r²SCAN+rVV10 run on a shorted capacitor of wurtzite Al0.67Sc0.33N (0001) between Al(111) electrodes, 8 cation planes thick, ordered alloy with zigzag chains of the rarer cation, fcc Al strained to fit the film, abrupt single-domain model, polarized from bottom to top, with one N vacancy in the layer of cation plane 4 from the bottom, one per 55 Å², neutral cell, planes counted from the interface that the polarization points away from (remark: not checked against measurements; an electrode reconstructed) finished: layer-resolved defect-induced band shift vs. EF (cation layer 1) = -0.17 eV, layer-resolved defect-induced band shift vs. EF (cation layer 2) = -0.35 eV, layer-resolved defect-induced band shift vs. EF (cation layer 3) = -0.57 eV, layer-resolved defect-induced band shift vs. EF (cation layer 4) = -0.84 eV, layer-resolved defect-induced band shift vs. EF (cation layer 5) = -0.51 eV, layer-resolved defect-induced band shift vs. EF (cation layer 6) = -0.34 eV
r²SCAN+rVV10 run on shorted metal-ferroelectric-metal structure of Pca2_1 Hf0.5Zr0.5O2(001) with Ti-terminated TiN(111) as top and bottom electrodes, 8 cation planes thick, ordered alloy, rock-salt TiN strained to fit the film, abrupt single-domain model, polarization counted from cubic fluorite, polarized from bottom to top, with one O vacancy between cation planes 2 and 3 from the bottom, on a site that is fourfold in the bulk, one per 79 Å², neutral cell, planes counted from the interface that the polarization points away from (remark: not checked against measurements; the film became distorted at an interface) finished: layer-resolved defect-induced band shift vs. EF (cation layer 1) = -0.01 eV, layer-resolved defect-induced band shift vs. EF (cation layer 2) = 0.07 eV, layer-resolved defect-induced band shift vs. EF (cation layer 3) = 0.09 eV, layer-resolved defect-induced band shift vs. EF (cation layer 4) = -0.01 eV, layer-resolved defect-induced band shift vs. EF (cation layer 5) = -0.01 eV, layer-resolved defect-induced band shift vs. EF (cation layer 6) = -0.02 eV